{"compound": "Sc2ZrGaC", "space_group": "P4/mmm", "method": "DFT-r2SCAN", "bulk modulus B_0 [GPa]": 120}